Simulation summary

Calculations on a complex of fluorine substituting for carbon and nitrogen substituting for carbon (FC–NC) in 4H-SiC (4H polytype, charge -1, spin 1/2, on the hexagonal site of C and the quasi-cubic site of C, about C1 symmetry, nucleus: C with 4 Si at 1.85 to 1.88 Å, 1.88 Å from the atom with the most spin) with HSE06 yield a smallest-magnitude principal value of the ¹³C hyperfine tensor of 29.0 MHz, a middle principal component of the carbon-13 HFC tensor (ordered by magnitude) of 29.6 MHz, a ¹³C hyperfine principal value A_zz (largest in magnitude) of 41.0 MHz and a core polarisation term of the ¹³C isotropic HFCC of -3.28 MHz.
With HSE06, we obtain for hydrogen at an interstitial site (H_i) in diamond (C) (charge 0, spin 1/2, about D3d symmetry, nucleus: C with 4 C at 1.52 to 1.54 Å, 3.68 Å from the atom with the most spin, mean of 6 alike) a smallest-magnitude principal value of the ¹³C hyperfine tensor of 7.53 MHz, a middle principal component of the carbon-13 HFC tensor (ordered by magnitude) of 7.66 MHz, a ¹³C hyperfine principal value A_zz (largest in magnitude) of 10.1 MHz and a core polarisation term of the ¹³C isotropic HFCC of -0.56 MHz.